Computed values

Formula  Symmetry  Functional  Cd4S2SeTe–Hg4S2SeTe mixing energy (Amm2 endmembers as reference) [meV per atom]
CdHg3S2SeTe  Amm2  r2SCAN  9.887